Computed values

We ran RPBE on r2SCAN+rVV10 geometries on one W atom on free-standing monolayer 1H-WSe2 with two Se vacancies, one in each face and as close as they can be (remark: the same calculation in r2SCAN+rVV10 missed its lab check) and found that its binding energy (at its deepest site, against the free atom, positive if bound) is 4.26 eV, its energy relative to the free atom (at the transition state for passing through) is -2.14 eV, its energy relative to an adatom on the pristine sheet (at its deepest site) is -3.67 eV and its energy relative to an adatom on the pristine sheet (at the transition state for passing through) is -1.55 eV.

We ran scalar-relativistic ωB97M-V on a neutral H atom interacting with a neutral Lu atom in vacuum (lowest state identified, atoms colliding head-on, vs. initial relative kinetic energy) (remark: not checked against measurements) and found that its distance of closest approach (at 1 eV) is 1.248 Å, its distance of closest approach (at 3 eV) is 1.160 Å, its distance of closest approach (at 10 eV) is 0.977 Å, its distance of closest approach (at 30 eV) is 0.760 Å, its distance of closest approach (at 100 eV) is 0.537 Å and its distance of closest approach (at 300 eV) is 0.3634 Å.

When Sc-doped wurtzite AlN with Sc on 16.7% of cation sites (film orientation (0001), +3% biaxial strain, Al40Sc8N48 simulation cell, one quasi-random structure) is calculated with DFT (PBEsol) (remark: the same calculation in r2SCAN+rVV10 missed its lab check), the electromechanical coupling kt² is 30.8 %.

When Cu(111): CHCHCHCHCHCH* → 2 CHCHCH* is calculated with rev-vdW-DF2 (remark: this method missed its lab check), the activation barrier from the adsorbed reactant is 1.61 eV.

When the transition structure of the gas-phase Al(CH3)3 + Si(OH)(NH2)3 → Al(OSi(NH2)3)(CH3)2 + CH4 reaction (singlet path; second reactant: a molecular model of a silanol on nitride; surface modeled: silicon nitride) is calculated with ωB97X-D3(BJ), the Al-C distance (breaking bond) is 2.12 Å, the Al-C Mayer bond order (breaking bond) is 0.69, the H-O distance (breaking bond) is 1.16 Å, the H-O Mayer bond order (breaking bond) is 0.47, the Al-O distance (forming bond) is 1.88 Å and the Al-O Mayer bond order (forming bond) is 0.59.

We ran DFT-LDA on a bilayer of α-In2Se3-type Ga2Se3 (fourfold side down) on α-In2Se3-type Ga2Se3 (fourfold side up) sliding from AcBbA BcCaB to AcBbA CaAbC stacking (stacking notation starts at the bottom, capitals mark anions) (remark: not checked against measurements; a change to the β form may be easier than sliding) and found that its sliding barrier is 15.71 meV per unit cell and its sliding barrier per area is 1.300 meV/Å².

When an O atom (neighbours Zn at 1.93 Å (which has 3 O), In at 2.03 Å (5 O), In at 2.06 Å (5 O); 2.8 Å from the defect) at interstitial H (charge -1; as H on metal; nearest metals Zn at 1.6 Å, Zn at 1.7 Å, Ga at 3.1 Å, In at 3.3 Å and In at 3.3 Å) in a-In–Ga–Zn–O with cation ratio In:Ga:Zn = 3:1:2 is calculated with HSE06 ΔSCF on r2SCAN geometries (remark: not checked against measurements; a learned potential made the glass; usually not the lowest form at this charge; without the cell's charged background, about 0.2 eV higher per unit of positive charge), the core-level O 1s binding-energy shift (relative to its element's mean in the defect-free film) is -0.42 eV.

When the splitting of a free GaH2(PH3) molecule into neutral GaH(PH3) and H fragments is calculated with r2SCAN-D4//ωB97X-D3(BJ) (remark: not checked against measurements), the bond dissociation energy at 0 K is 2.12 eV.

We ran ωB97X-D3(BJ) on gaseous n-C3F7 (name: heptafluoropropyl radical) and found that its shortest C-F bond length is 1.318 Å, its longest C-F bond length is 1.347 Å, its shortest C-C bond length is 1.521 Å and its longest C-C bond length is 1.557 Å.

When an O atom (neighbours Ga at 1.90 Å (which has 4 O), Zn at 1.98 Å (4 O), Zn at 2.05 Å (4 O), Zn at 2.10 Å (4 O); 1.75 Å from the defect) at an O vacancy (charge +2; the missing O was bonded to 2 Ga and 2 Zn; nearest metals Ga at 1.8 Å, Zn at 2.3 Å, Zn at 2.6 Å, Ga at 2.6 Å and Zn at 3.0 Å) in gallium zinc oxide (amorphous, 2 Ga per 1 Zn) is calculated with HSE06 on r2SCAN geometries (remark: such values missed their lab check; a learned potential made the glass; includes a lasting rearrangement of the glass), the quadrupole coupling C_Q of ¹⁷O is -5.93 MHz and the field-gradient asymmetry η is 0.69.

We ran ωB97M-V//r2SCAN+rVV10 on the reaction Mo(MeCp)(CO)2(NO) → Mo(MeCp)(CO)(NO)* + CO (Mo(MeCp)(CO)2(NO) = dicarbonyl(methylcyclopentadienyl)(nitrosyl)molybdenum) on methylated amorphous SiO2 (a model of SiOCH), with 2.8 Si-CH3 and 1.4 OH per nm² (1.45 nm² cell) (remark: r2SCAN+rVV10 missed its lab check on barriers; from a constrained structure, not a true saddle; one patch of a glass that a learned potential made; the slab may have a lower form) and found that its activation barrier (from the adsorbed state) is 1.79 eV and its transition-state energy (relative to the separated reactants) is 0.86 eV.

When the Pt interstitial (Pt(i)) in 4H-SiC (space group P63mc) (total magnetic moment 0 μB for q = +2 and 1 μB for q = +1) is calculated with HSE06 + one-dimensional multiphonon theory (remark: such values missed their lab check badly, and real capture can be far faster), the direct multiphonon capture cross-section at 300 K (hole capture at charge +1) is 4.6e-17 cm², the direct multiphonon capture cross-section at 150 K (hole capture at charge +1) is 9.2e-18 cm², the direct multiphonon capture cross-section at 450 K (hole capture at charge +1) is 8.7e-17 cm², the direct multiphonon capture coefficient at 300 K (hole capture at charge +1) is 4.2e-10 cm³/s and the activation energy of the capture cross-section near 300 K (hole capture at charge +1) is 0.05 eV.

We ran DFT (r2SCAN) on W interstitial in a-Pd80Si20 (seeded in the largest open-volume sites and relaxed, site-averaged) (remark: a learned potential made the glass) and found that its Bader charge of W (at the easiest hop's saddle) is 1.05 e, its Bader volume of W (at the easiest hop's saddle) is 14.4 Å³, its magnetic moment of W (at the easiest hop's saddle) is 0.0 μB and its distance from W to its nearest atom (at the easiest hop's saddle) is 2.47 Å.

When a neutral Si atom on In's site in clean InN (10-10) (1.61 nm² supercell) is calculated with rev-vdW-DF2//r2SCAN+rVV10 (remark: r2SCAN+rVV10 missed its lab check), the segregation energy from the sixth atomic layer to the top atomic layer (negative if favourable) is -0.03 eV, the segregation energy from the sixth atomic layer to the second atomic layer (negative if favourable) is -0.87 eV, the segregation energy from the sixth atomic layer to the third atomic layer (negative if favourable) is 0.00 eV and the segregation energy from the sixth atomic layer to the fourth atomic layer (negative if favourable) is -0.15 eV.

When (tert-butyl)phosphine adsorbed on amorphous Al2O3 with 7.2 OH per nm² (1.11 nm² cell) is calculated with transition-state theory on HSE06-D3(BJ)//r2SCAN+rVV10 (remark: not checked against measurements; one patch of a glass that a learned potential made; the slab has a lower form), the Arrhenius activation energy of molecular desorption (250 °C) is 0.94 eV, the log10 of the rate constant of molecular desorption in s⁻¹ (150 °C) is 5.9, the log10 of the rate constant of molecular desorption in s⁻¹ (250 °C) is 8.1, the log10 of the rate constant of molecular desorption in s⁻¹ (350 °C) is 9.5 and the log10 of the rate constant of molecular desorption in s⁻¹ (450 °C) is 10.6.

We ran DFT (r2SCAN) on an O atom (bonded to 1 In, 2 Ga and 1 Zn; 2.69 Å from the defect) at an O vacancy holding one H (charge -1; as H on metal; the missing O was bonded to 2 Ga and 1 Zn; nearest metals Ga at 1.9 Å, Zn at 2.1 Å, Ga at 2.7 Å, Ga at 3.1 Å and Zn at 3.4 Å) in amorphous InGaZnO4 (a-InGaZnO4) (remark: such values missed their lab check; a learned potential made the glass; it may ionize in a larger cell; metals trap two of the electrons, and in HSE06 such forms are almost never as stable as charge +1) and found that its quadrupole coupling C_Q of ¹⁷O is 3.15 MHz and its field-gradient asymmetry η is 0.48.